DFT results

| Compound | Symmetry | Theory | R2SCAN gap without the coupling [eV] |
|---|---|---|---|
| C4H6ClN3Zn | P2_1/c | r²SCAN | 5.10 |